BeZn3Te2S2 [Cmm2] / GGA-PBEsol / conduction-band effective mass: 0.20 m_e
K$_4$Zn$_2$PbSn [Amm2] / r²SCAN / conduction-band effective mass: 0.57 m_e
SrBF$_5$ [Amm2] / HSE / conduction-band effective mass: 0.55 m_e
YScC$_3$N$_6$ [Cm] / GLLB-SC / conduction-band effective mass: 1.06 m_e
Sc2Se3 [P21/m] / r²SCAN (remark: doubtful) / conduction-band effective mass: 0.81 m_e
In$_3$GaAl$_4$As$_8$ [Pm] / GGA-PBEsol / conduction-band effective mass: 0.05 m_e
Ca3MoO6 [R-3] / r²SCAN / conduction-band effective mass: 1.83 m_e
HgTeCl [P$\bar{1}$], 2D form, layer count 3 / r2SCAN+D3(BJ) / conduction-band effective mass: 0.21 m_e
LuScTa2O8 [P2] / LMBJ / conduction-band effective mass: 2.14 m_e
SnAu$_2$F$_8$ [P$\bar{1}$], 2D form, layer count 2 / HSE06+D3(BJ) / conduction-band effective mass: 2.45 m_e
Ga$_2$S$_3$ [Cmc2$_1$], 2D form, thickness 1 layer / rVV10 / conduction-band effective mass: 0.35 m_e
Pd$_2$GeO$_6$ [C2/m], 2D form, thickness 1 layer / HSEsol / conduction-band effective mass: 1.32 m_e
YBi$_3$Mo$_4$N$_{12}$ [C2] / GGA-PBEsol / conduction-band effective mass: 1.16 m_e
BaAlSnH [P3m1] / GGA-PBEsol / conduction-band effective mass: 0.40 m_e
ScMoO$_4$F [C2/m] / r²SCAN (remark: doubtful) / conduction-band effective mass: 1.76 m_e
AsSBr [P21/m] / rVV10 / conduction-band effective mass: 0.26 m_e
Pt$_3$SeS$_5$ [Cm] / r2SCAN+rVV10 (remark: doubtful) / conduction-band effective mass: 0.29 m_e
Mg2SeI2 [R-3m], sheet, 3 layers / r2SCAN+D3(BJ) / conduction-band effective mass: 0.32 m_e
Y$_3$In$_3$Se$_5$S [Cm] / r²SCAN (remark: doubtful) / conduction-band effective mass: 0.59 m_e
In$_2$GaB$_7$N$_{10}$ [P1] / r²SCAN (remark: doubtful) / conduction-band effective mass: 0.79 m_e
Al$_5$N$_3$As$_2$ [C2] / GGA-PBEsol / conduction-band effective mass: 0.28 m_e
La2GeI2 [R-3m], sheet, 1 layer / HSE06+D3 / conduction-band effective mass: 0.27 m_e
CsRb$_2$I$_3$Br$_6$ [C2/m] / GGA-PBEsol / conduction-band effective mass: 0.74 m_e
Hf$_2$ZrSn$_2$S$_{10}$ [Cm], 2D form, thickness 1 layer / HSE06+D3(BJ) / conduction-band effective mass: 0.57 m_e
Pb$_3$Sn$_2$S$_2$Se$_3$ [R3m] / r²SCAN (remark: doubtful: the gap is so narrow that the bands may be inverted) / conduction-band effective mass: 0.11 m_e
SrCa$_2$Te$_3$ [P$\bar{3}$m1] / HSE12s+SOC / conduction-band effective mass: 0.34 m_e
Cs$_2$RbNa$_{15}$As$_6$ [P31m] / TASK / conduction-band effective mass: 0.24 m_e
Sr3In3Sn2GeH3 [R3] / r²SCAN / conduction-band effective mass: 0.26 m_e
PdTeO3 [P21/m], sheet, 1 layer / HISS+SOC / conduction-band effective mass: 1.34 m_e
CdAl4As2P2S [Pm] / r²SCAN / conduction-band effective mass: 0.33 m_e
YBiO$_4$ [C2/c] / r2SCAN+D3(BJ) / conduction-band effective mass: 0.36 m_e
BiS$_2$ [C2/m] / r2SCAN+D3(BJ) / conduction-band effective mass: 0.43 m_e